DFT results

cubic diamond (C), Ca_C defect, +2 charge state with 2 unpaired e⁻ by r2SCAN meta-GGA (remark: rough, as its spin state depends on the k-points) -> off-center displacement of Ca 0.04 Å